Simulation summary

At the r2SCAN with HSE06 band edges level, a Ti atom occupying a Ta lattice site (Ti(Ta)) in M-TaYO4 (under the most favorable growth conditions for the defect) shows a formation energy with Fermi level at valence band top (charge +2) of 0.04 eV.
According to r2SCAN with HSE06 band edges, a Ba-on-Y antisite (Ba(Y)) in Y2BaO4 (Pnma) (4c site at fractional coordinates (0.07, 0.25, 0.39), growth optimized for forming this defect) has a formation energy with Fermi level at valence band top (charge +3) of 2.04 eV, a formation energy with Fermi level at valence band top (charge 0) of 1.54 eV and a formation energy with Fermi level at valence band top (charge -1) of 2.61 eV.
At the r2SCAN with HSE06 band edges level, a Si atom occupying an Al lattice site (Si(Al)) in AlAgGe2O6 (C2/c) (in equilibrium with the competing phases the host would decompose into) (remark: further charges may be stable) shows a formation energy with Fermi level at valence band top (charge +1) of -0.79 eV.
According to r2SCAN with HSE06 band edges, a Mo atom occupying a Nb lattice site (Mo(Nb)) in Nb2P4O15 (P21) (Wyckoff position 2a at (0.22, 0.98, 0.9), chemical potentials most favourable to the defect) (remark: Its formation energy is below zero at every Fermi level, so either the crystal takes up this defect in bulk, or a competing phase that would limit it isn't listed) has a formation energy with Fermi level at valence band top (charge +1) of -2.93 eV, a formation energy with Fermi level at valence band top (charge 0) of -0.16 eV and a formation energy with Fermi level at valence band top (charge -1) of 5.07 eV.
According to r2SCAN with HSE06 band edges, the Si self-interstitial (Si(i)) in α-Si3N4 (under the most favorable growth conditions for the defect) has a formation energy with Fermi level at valence band top (charge +4) of -0.58 eV and a formation energy with Fermi level at valence band top (charge +2) of -0.27 eV.
According to r2SCAN with HSE06 band edges, a Mn atom occupying a Sn lattice site (Mn(Sn)) in Sn2O5S (P-421c) (Wyckoff site 8e at 0.01, 0.16, 0.13, growth conditions giving the lowest defect formation energy) (remark: further charges may be stable) has a formation energy with Fermi level at valence band top (charge +3) of -1.51 eV, a formation energy with Fermi level at valence band top (charge +2) of -1.02 eV, a formation energy with Fermi level at valence band top (charge +1) of -0.65 eV and a formation energy with Fermi level at valence band top (charge 0) of 0.69 eV.
At the r2SCAN with HSE06 band edges level, Mn on Mg's site in MgS (F-43m) (in the growth that favours it most) shows a formation energy with Fermi level at valence band top (charge +3) of 0.22 eV, a formation energy with Fermi level at valence band top (charge +2) of -0.43 eV, a formation energy with Fermi level at valence band top (charge +1) of -0.46 eV and a formation energy with Fermi level at valence band top (charge 0) of 0.26 eV.
According to r2SCAN with HSE06 band edges, a Si atom occupying an Al lattice site (Si(Al)) in MoAl2O6 (P42/mnm) (under the most favorable growth conditions for the defect) (remark: further charges may be stable) has a formation energy with Fermi level at valence band top (charge 0) of 0.04 eV.
At the r2SCAN+rVV10 with HSE06 band edges level, an interstitial H atom (H(i)) in Ga4SbAs3 (P-43m) (under the most favorable growth conditions for the defect) (remark: further charges may be stable) shows a formation energy with Fermi level at valence band top (charge +1) of 1.54 eV and a formation energy with Fermi level at valence band top (charge -1) of 2.56 eV.
At the r2SCAN with HSE06 band edges level, a Si atom occupying a B lattice site (Si(B)) in Ba2BN2F (Pnma) (under the most favorable growth conditions for the defect) shows a formation energy with Fermi level at valence band top (charge +1) of 1.25 eV.
According to r2SCAN with HSE06 band edges, a Mn atom occupying a Zn lattice site (Mn(Zn)) in InZn3AgS5 (P1) (Wyckoff position 1a at (0.5, 0.94, 0.79), chemical potentials most favourable to the defect) has a formation energy with Fermi level at valence band top (charge +1) of -0.31 eV and a formation energy with Fermi level at valence band top (charge 0) of 0.04 eV.
At the r2SCAN with HSE06 band edges level, a vanadium atom occupying a Zr lattice site in ZrK2Si3O9 (P63/m) (under the most favorable growth conditions for the defect) shows a formation energy with Fermi level at valence band top (charge +1) of -2.20 eV, a formation energy with Fermi level at valence band top (charge 0) of 0.28 eV, a formation energy with Fermi level at valence band top (charge -1) of 4.21 eV and a formation energy with Fermi level at valence band top (charge -2) of 10.27 eV.
According to r2SCAN with HSE06 band edges, a Nb atom occupying a W lattice site (Nb(W)) in double perovskite WMgCa2O6 (under the most favorable growth conditions for the defect) has a formation energy with Fermi level at valence band top (charge 0) of 1.75 eV and a formation energy with Fermi level at valence band top (charge -1) of 2.86 eV.
At the r2SCAN with HSE06 band edges level, a Mn atom occupying a Zn lattice site (Mn(Zn)) in kesterite-type ZnAg2GeSe4 (under the most favorable growth conditions for the defect) (remark: further charges may be stable) shows a formation energy with Fermi level at valence band top (charge +2) of 0.75 eV, a formation energy with Fermi level at valence band top (charge +1) of 0.26 eV and a formation energy with Fermi level at valence band top (charge 0) of 0.00 eV.
At the r2SCAN with HSE06 band edges level, Nb on Ti's site in Ruddlesden–Popper Sr3Ti2O7 (I4/mmm) (in the growth that favours it most) (remark: further charges may be stable) shows a formation energy with Fermi level at valence band top (charge +1) of -3.40 eV and a formation energy with Fermi level at valence band top (charge 0) of 0.04 eV.
At the r2SCAN with HSE06 band edges level, a Sb atom occupying a Ge lattice site (Sb(Ge)) in Ca2GeO4 (Pnma) (under the most favorable growth conditions for the defect) shows a formation energy with Fermi level at valence band top (charge +1) of -2.14 eV, a formation energy with Fermi level at valence band top (charge 0) of 1.36 eV and a formation energy with Fermi level at valence band top (charge -1) of 5.28 eV.
According to r2SCAN with HSE06 band edges, a Sr-on-Bi antisite (Sr(Bi)) in Bi2SrO6 (P-31m) (in equilibrium with the competing phases the host would decompose into) (remark: further charges may be stable) has a formation energy with Fermi level at valence band top (charge +3) of -0.62 eV.
At the r2SCAN with HSE06 band edges level, the O self-interstitial (O(i)) in LaSbO4 (P21/c) (under the most favorable growth conditions for the defect) shows a formation energy with Fermi level at valence band top (charge +2) of -0.06 eV and a formation energy with Fermi level at valence band top (charge +1) of 0.70 eV.
At the r2SCAN with HSE06 band edges level, a Gd atom occupying a Cu lattice site (Gd(Cu)) in AlCu2BS4 (I-4) (2c site at fractional coordinates (0, 0.5, 0.25), growth optimized for forming this defect) shows a formation energy with Fermi level at valence band top (charge +2) of 1.37 eV.
At the r2SCAN with HSE06 band edges level, Cl on O's site in TiSn9O20 (C2/m) (site 4i at 0.06 0 0.25, in the growth that favours it most) (remark: further charges may be stable) shows a formation energy with Fermi level at valence band top (charge +1) of -0.66 eV.
According to r2SCAN with HSE06 band edges, Rb on Li's site in Rb2Li14Pb3O14 (Immm) (site 16o at 0.23 0.34 0.13, in the growth that favours it most) has a formation energy with Fermi level at valence band top (charge +1) of 1.25 eV, a formation energy with Fermi level at valence band top (charge 0) of 2.31 eV and a formation energy with Fermi level at valence band top (charge -1) of 5.80 eV.
At the r2SCAN with HSE06 band edges level, a vanadium atom occupying a Bi lattice site in Bi6SeO12 (R-3) (in equilibrium with the competing phases the host would decompose into) (remark: further charges may be stable) shows a formation energy with Fermi level at valence band top (charge +2) of -1.34 eV and a formation energy with Fermi level at valence band top (charge 0) of 0.07 eV.
At the r2SCAN with HSE06 band edges level, a Mg atom occupying an In lattice site (Mg(In)) in double perovskite NbInBa2O6 (under the most favorable growth conditions for the defect) shows a formation energy with Fermi level at valence band top (charge -1) of 2.04 eV.
At the r2SCAN with HSE06 band edges level, a Sb atom occupying a Ge lattice site (Sb(Ge)) in BGO (Bi4Ge3O12) (under the most favorable growth conditions for the defect) shows a formation energy with Fermi level at valence band top (charge +1) of -1.12 eV, a formation energy with Fermi level at valence band top (charge 0) of 1.94 eV and a formation energy with Fermi level at valence band top (charge -1) of 4.11 eV.